trigonal InGeAsS in No. 156
functional: DFT (r2SCAN)
remark: signs depend on the cell's orientation
second-order nonlinear coefficient d33: 68.2 pm/V
second-order nonlinear coefficient d31: 47.0 pm/V
second-order nonlinear coefficient d22: 46.3 pm/V

triclinic RbHSeO4 in No. 1
functional: DFT (r2SCAN)
remark: signs depend on the cell's orientation
second-order nonlinear coefficient d32: 0.03 pm/V
second-order nonlinear coefficient d13: 0.02 pm/V
second-order nonlinear coefficient d23: -0.01 pm/V
second-order nonlinear coefficient d12: 0.00 pm/V

Ga4B6O15 in R3
functional: DFT (r2SCAN)
remark: signs depend on the cell's orientation
second-order nonlinear coefficient d33: 1.20 pm/V
second-order nonlinear coefficient d31: -1.07 pm/V
second-order nonlinear coefficient d11: -0.36 pm/V
second-order nonlinear coefficient d22: 0.09 pm/V

rhombohedral GaTe in No. 160
functional: DFT (r2SCAN)
remark: signs depend on the cell's orientation
second-order nonlinear coefficient d22: 54.8 pm/V
second-order nonlinear coefficient d33: -13.5 pm/V
second-order nonlinear coefficient d31: -5.17 pm/V

monoclinic ZnBe2Te3 in No. 9
functional: DFT (r2SCAN)
remark: signs depend on the cell's orientation
second-order nonlinear coefficient d33: 23.0 pm/V
second-order nonlinear coefficient d11: -16.7 pm/V
second-order nonlinear coefficient d12: 15.9 pm/V
second-order nonlinear coefficient d31: -11.3 pm/V
second-order nonlinear coefficient d32: -11.1 pm/V
second-order nonlinear coefficient d13: 0.33 pm/V

monoclinic GaSi3C3N in No. 6
functional: DFT (r2SCAN)
remark: signs depend on the cell's orientation
second-order nonlinear coefficient d11: 5.53 pm/V
second-order nonlinear coefficient d12: -5.20 pm/V
second-order nonlinear coefficient d13: -5.04 pm/V
second-order nonlinear coefficient d33: 1.36 pm/V
second-order nonlinear coefficient d31: -0.26 pm/V
second-order nonlinear coefficient d32: 0.24 pm/V

rhombohedral CaBi2PdO6 in No. 146
functional: DFT (r2SCAN)
remark: signs depend on the cell's orientation
second-order nonlinear coefficient d22: -31.2 pm/V
second-order nonlinear coefficient d11: 12.2 pm/V
second-order nonlinear coefficient d33: 12.2 pm/V
second-order nonlinear coefficient d31: -9.07 pm/V

hexagonal ordered Ga0.5Al0.5Te in No. 187
functional: DFT (r2SCAN)
remark: signs depend on the cell's orientation
second-order nonlinear coefficient d22: -41.2 pm/V

BaSrHfSnO6 in F-43m
functional: DFT (r2SCAN)
remark: signs depend on the cell's orientation
second-order nonlinear coefficient d14: 0.04 pm/V

rhombohedral NaOCN in No. 160
functional: DFT (r2SCAN)
remark: signs depend on the cell's orientation
second-order nonlinear coefficient d33: 1.79 pm/V
second-order nonlinear coefficient d31: 0.24 pm/V
second-order nonlinear coefficient d22: -0.06 pm/V

In2TeS2 in I41md
functional: DFT (r2SCAN)
remark: signs depend on the cell's orientation
second-order nonlinear coefficient d33: 11.8 pm/V
second-order nonlinear coefficient d31: -4.61 pm/V

hexagonal KZnAs in No. 187
functional: DFT (r2SCAN)
remark: signs depend on the cell's orientation
second-order nonlinear coefficient d22: 108 pm/V

Mg3ZnTe4 in P-43m
functional: DFT (r2SCAN)
remark: signs depend on the cell's orientation
second-order nonlinear coefficient d14: 15.9 pm/V

monoclinic SrZrSi2O7 in No. 5
functional: DFT (r2SCAN)
remark: signs depend on the cell's orientation
second-order nonlinear coefficient d22: -1.74 pm/V
second-order nonlinear coefficient d14: -1.46 pm/V
second-order nonlinear coefficient d23: 0.74 pm/V
second-order nonlinear coefficient d16: 0.30 pm/V

TeSe in P1
functional: DFT (r2SCAN)
remark: signs depend on the cell's orientation
second-order nonlinear coefficient d33: -3.16 pm/V
second-order nonlinear coefficient d32: 2.88 pm/V
second-order nonlinear coefficient d31: 2.25 pm/V
second-order nonlinear coefficient d23: 2.21 pm/V

Ca2CdAs2 in Cmc21
functional: DFT (r2SCAN)
remark: signs depend on the cell's orientation
second-order nonlinear coefficient d33: -23.8 pm/V
second-order nonlinear coefficient d31: 11.1 pm/V
second-order nonlinear coefficient d32: -10.8 pm/V

tetragonal Be2GeSiN4 in No. 82
functional: DFT (r2SCAN)
remark: signs depend on the cell's orientation
second-order nonlinear coefficient d14: -2.81 pm/V
second-order nonlinear coefficient d31: -0.34 pm/V

tetragonal Y2Be2SiO7 in No. 113
functional: DFT (r2SCAN)
remark: signs depend on the cell's orientation
second-order nonlinear coefficient d14: 0.46 pm/V

HP-Bi2O3
functional: DFT (r2SCAN)
remark: signs depend on the cell's orientation
second-order nonlinear coefficient d33: -20.9 pm/V
second-order nonlinear coefficient d11: 5.15 pm/V
second-order nonlinear coefficient d31: 3.30 pm/V

monoclinic LaTiTaO6 in No. 5
functional: DFT (r2SCAN)
remark: signs depend on the cell's orientation
second-order nonlinear coefficient d23: 1.89 pm/V
second-order nonlinear coefficient d22: -1.22 pm/V
second-order nonlinear coefficient d14: -0.79 pm/V
second-order nonlinear coefficient d16: 0.57 pm/V

hexagonal MoO3 in No. 173
functional: DFT (r2SCAN)
remark: signs depend on the cell's orientation
second-order nonlinear coefficient d33: 39.0 pm/V
second-order nonlinear coefficient d31: 25.2 pm/V

trigonal LaScMoO6 in No. 149
functional: DFT (r2SCAN)
remark: signs depend on the cell's orientation
second-order nonlinear coefficient d22: -2.79 pm/V

monoclinic Ca4Hf4O11 in No. 6
functional: DFT (r2SCAN)
remark: signs depend on the cell's orientation
second-order nonlinear coefficient d12: -15.3 pm/V
second-order nonlinear coefficient d33: -12.5 pm/V
second-order nonlinear coefficient d11: 11.1 pm/V
second-order nonlinear coefficient d31: -8.12 pm/V
second-order nonlinear coefficient d13: -7.47 pm/V
second-order nonlinear coefficient d32: -3.74 pm/V

monoclinic CuBS2 in No. 4
functional: DFT (r2SCAN)
remark: signs depend on the cell's orientation
second-order nonlinear coefficient d16: 67.1 pm/V
second-order nonlinear coefficient d22: -46.7 pm/V
second-order nonlinear coefficient d23: 44.8 pm/V
second-order nonlinear coefficient d14: -17.8 pm/V